crystal	space group	system	theory	ΔE_f [eV per atom]
NbSnS4	C2/m, No. 12	2D sheet, 1 layer	rev-vdW-DF2	-0.70